Crystal; Space group; Functional; Electron work function [eV]
HoRh2Ge2(103) slab; I4/mmm; DFT-r2SCAN; 4.39